First-principles data

Formula, Case, Theory, Remark, Result
surface reaction CH₃C(C)CHC(C)CH₂* + O* ⟶ CH₃C(C)CHC(C)CH* + OH* on the Ru(0001) slab, -, rev-vdW-DF2, not checked against measurements, ΔrE for separately adsorbed species 0.95 eV
an O vacancy near the interface of Al2O3 on 4H-SiC(0001), "5.9 Å into the amorphous Al2O3 from interface 1, the Si face, (0001), of 4H-SiC against Al2O3, at a site bonded to 3 Al, Fermi level at the VBM of 4H-SiC, against O2 molecules", HSE06, one site in one model; includes a wider rearrangement of the stack; not converged with the cell's size; not checked against measurements, defect formation energy in charge state +1 4.02 eV; defect formation energy in charge state 0 5.43 eV
cyclo[C(CH₂CH₃)(SiI₂)CHCHCHCH] adsorbate on the Si-terminated IrSi(011) facet (axes b < a < c), -, rev-vdW-DF2, -, net atoms-in-molecules (AIM) charge of the adsorbate -0.74 e; change in work function due to adsorption of one adsorbate per 1.57 nm² -0.49 eV; harmonic ν_max of the adsorbate 3090 cm⁻¹
the first intermediate in the aqueous cleavage of the Si-N bond of SiF3-N(SiH3)2 (a cluster model of silicon nitride) by water, "3 further explicit waters, in pure water, associative path; at this point: adduct", ωB97M-V/SMD//B3LYP-D4, -, WBI(Si–N_leaving) 0.72; IAO-derived charge of the silicon center 1.96 e; IAO charge q(N) of the leaving atom -1.34 e; WBI of the newly formed Si–O bond 0.66